Q: What does r2SCAN ΔSCF on r2SCAN+rVV10 geometries give for a surface Mo atom (bonded to 10 Mo, and to Mo and Cl of the adsorbate; level with the adsorbate-free surface's top heavy atom; one of 3 alike) beside the adsorbed product of the step MoCl5 → MoCl4* + Cl* on clean Mo(110) surface (coverage 0.89 per nm²) (remark: its lab check passed, but had no case like this; the product may have lower forms)?
A: The Mo 3d5/2 core-level binding energy (CLBE, Fermi-level reference, aligned to one measured peak) is 227.71 eV, the Mo 3d5/2 core-level shift with respect to the substrate line is -0.18 eV, the initial-state contribution to the Mo 3d5/2 core-level shift relative to the substrate peak is -0.19 eV and the final-state (screening) contribution to the Mo 3d5/2 binding energy shift from the substrate line is 0.01 eV.